Computed values

With harmonic transition-state theory on optB88-vdW//rev-vdW-DF2, we obtain for the reaction Ti(CH3NCH2)(N(CH3)2)2(Cp)* → Ti(N(CH3)2)2(Cp)* + CH3NCH2* on Si/Ti-terminated C54-TiSi2(131) (axes a < b < c) (remark: the same calculation in rev-vdW-DF2 missed its lab check on barriers; the barrier may be too low, as DFT didn't follow the whole path; an earlier saddle may be higher) a log10 of the reverse rate coefficient in s⁻¹ per surface site at 300 °C, for unit coverages of the reacting species of -4.7.
Calculations on interfacial Mg in the Rh(111)/Ta-TaN(0001) coincidence interface (Ta-terminated TaN, WC structure type) (one solute per 1.00 nm² of interface, lattice-matched at 16:13 surface cells with a 13.9° twist, mismatch strain of 1.5% and 1.5% taken up by TaN) with RPBE (remark: not checked against measurements; an idealized interface, with no sites tried inside the TaN) yield an energy change on moving the solute from a substitutional site in bulk Rh to the most stable segregation site of -0.16 eV.
Calculations on the gas-phase dissociative electron attachment e⁻ + GaMe2(iBu) → GaMe(iBu)⁻ + CH3 with CCSD(T)//ωB97X-D3(BJ) (remark: not checked against measurements) yield a thermodynamic energy threshold E_thr at 0 K of 2.12 eV.
With r2SCAN with a full core hole, we obtain for an O atom (neighbours Ga at 1.87 Å (which has 4 O), Ga at 1.89 Å (4 O), Ga at 1.93 Å (4 O); 1.67 Å from the defect) at an O vacancy (charge +2; the missing O was bonded to 1 In and 2 Ga; nearest metals Ga at 2.0 Å, Ga at 2.1 Å, In at 2.2 Å, Ga at 3.3 Å and Ga at 3.5 Å) in a-InGaO (In:Ga = 1:2) (broadened by 1 eV, energy scale aligned to the experimental peak of ZnO) (remark: not checked against measurements; a learned potential made the glass) an oxygen K-edge photoabsorption cross section at peak 1 of 2 of 1.48 Mb and an absolute height of the 2nd of 2 peaks in the oxygen K-edge absorption spectrum of 1.11 Mb.
With ωB97M-V/SMD//B3LYP-D4, we obtain for the second transition state in the aqueous cleavage of the Zr-O bond of Zr(OH)3-OZr(OH)3 (a cluster model of ZrO2) by two HF (3 further explicit waters, etchant at 1 mol/L, its parts already together, a path on which the metal first binds the new group; at this point: H transfer) (remark: the vibrations don't confirm a saddle) a WBI of the Zr–O bond to the leaving group of 0.70, an IAO atomic charge at the Zr centre of 1.78 e and an intrinsic atomic orbital (IAO) charge of the departing oxygen of -0.82 e.
With GGA-PBEsol, we obtain for the band of the Si-O stretch of OH bonded to Hf and Si (one mode per cell) at the reacting site after the step O-H* + HfBr4 → O-HfBr3* + HBr on α-cristobalite SiO2(101) with 4.9 single silanols per nm² (1.6 nm² cell) (remark: not checked against measurements; the product may have lower forms; less sure, as it couples to atoms that were held; rough, from few k-points) an infrared intensity per cell, sum of the two in-plane polarizations of 420 km/mol.
With LDA, we obtain for wurtzite AlN with Zn on 16.7% of the cation sites and Ti on 16.7% of the cation sites ((0001) film at -1% biaxial strain, one quasi-random Al32Zn8Ti8N48 cell, lowest unconstrained path found for polarization reversal in 48 formula units) (remark: not checked against measurements) a switching barrier Eb of 86.7 meV per formula unit.
With GGA-PBEsol, we obtain for rutile-phase TiO2 in which, per 16 formula units, Sb occupies 4 of the Ti sites and 1 Ti site is left empty (lowest-energy arrangement found, stress-free relaxation, SG C2/m, a ≤ b per the ideal rutile cell, single domain at 0 K with strain fixed) (remark: the same calculation in r2SCAN+rVV10 missed its lab check; the rutile cell can't hold a distortion that may lower it; a very soft mode makes the permittivity uncertain along one axis; functionals disagree over twofold along one direction; undoped rutile TiO2 comes out much too soft) an avg. static dielectric constant κ of 247, a static relative permittivity along the a axis of 320, a static relative permittivity along the b axis of 349 and a static relative permittivity along the c axis of 71.8.